DFT results

Compound & Symmetry & Method & Calculated energy gap between occupied and unoccupied states [eV] \\
\hline
Ir5Sc4Y & P4/mmm & SOGGA11 & 0.000 \\